DFT results

Task: estimate the r2SCAN+rVV10 result for the tetragonal ZnSnP2 (110)/tetragonal ZnSnAs2 (110) heterointerface (remark: not checked against measurements).
Answer: valence band discontinuity ΔEv (positive if higher in ZnSnP2) -0.39 eV and conduction band discontinuity ΔEc (positive if higher in ZnSnP2) 0.63 eV

Task: estimate the r2SCAN+rVV10 with HSE06 band edges result for the orthorhombic CsCuO (110)/hexagonal CuAlO2 (11-20) heterointerface.
Answer: valence band discontinuity ΔEv (positive if higher in CsCuO) 2.33 eV and conduction band discontinuity ΔEc (positive if higher in CsCuO) 1.02 eV

Q: What does r2SCAN+rVV10 with dielectric-dependent hybrid r2SCAN band edges give for the chalcopyrite AgGaTe2 (110)/cubic CdSe (110) heterointerface (remark: not checked against measurements)?
A: The valence band discontinuity ΔEv (positive if higher in AgGaTe2) is 1.07 eV and the conduction band discontinuity ΔEc (positive if higher in AgGaTe2) is 0.47 eV.

Task: estimate the r2SCAN+rVV10 with HSE06 band edges result for the cubic ScAuSn (100)/tetragonal SnF4 (001) heterointerface.
Answer: valence band discontinuity ΔEv (positive if higher in ScAuSn) 5.48 eV and conduction band discontinuity ΔEc (positive if higher in ScAuSn) 0.09 eV

Q: What does r2SCAN+rVV10 with HSE06 band edges give for the cubic PbSe (110)/cubic SiGe (110) heterointerface?
A: The valence band discontinuity ΔEv (positive if higher in PbSe) is -0.26 eV.

Q: What does r2SCAN+rVV10 with dielectric-dependent hybrid r2SCAN band edges give for the cubic CdS (110)/cubic CdSe (110) heterointerface?
A: The valence band discontinuity ΔEv (positive if higher in CdS) is -0.65 eV.

Task: estimate the r2SCAN+rVV10 with HSE06 band edges result for the orthorhombic Zn2SnO4 (010) [spinel (110)]/cubic CuI (110) heterointerface.
Answer: valence band discontinuity ΔEv (positive if higher in Zn2SnO4) -2.12 eV and conduction band discontinuity ΔEc (positive if higher in Zn2SnO4) -1.86 eV

Q: What does r2SCAN+rVV10 with HSE06 band edges give for I222 Ag2BaSnS4(010) on Amm2 La4O4Se3(100)?
A: The valence band discontinuity ΔEv (positive if higher in Ag2BaSnS4) is 0.64 eV and the conduction band discontinuity ΔEc (positive if higher in Ag2BaSnS4) is -0.27 eV.

Task: estimate the hybrid DFT (HSE06) result for the tetragonal CdZnTe2 (112) [zincblende (110)]/chalcopyrite CuAlTe2 (110) heterointerface (remark: not checked against measurements).
Answer: valence band discontinuity ΔEv (positive if higher in CdZnTe2) -0.21 eV and conduction band discontinuity ΔEc (positive if higher in CdZnTe2) -0.79 eV

Task: estimate the hybrid DFT (HSE06) result for the tetragonal ZnGeP2 (110)/tetragonal Ga2AsP (112) [zincblende (110)] heterointerface, coincidence cell 3 (remark: not checked against measurements).
Answer: valence band discontinuity ΔEv (positive if higher in ZnGeP2) -0.21 eV and conduction band discontinuity ΔEc (positive if higher in ZnGeP2) -0.11 eV

Task: estimate the r2SCAN+rVV10 result for the tetragonal CuInS2 (110)/tetragonal InGaP2 (112) [zincblende (110)] heterointerface, coincidence cell 2 (remark: not checked against measurements).
Answer: valence band discontinuity ΔEv (positive if higher in CuInS2) 0.29 eV and conduction band discontinuity ΔEc (positive if higher in CuInS2) -0.74 eV

Q: What does r2SCAN+rVV10 with HSE06 band edges give for the cubic KZnF3 (100)/palmierite-type Sr3V2O8 (0001) heterointerface?
A: The valence band discontinuity ΔEv (positive if higher in KZnF3) is -1.00 eV and the conduction band discontinuity ΔEc (positive if higher in KZnF3) is 0.15 eV.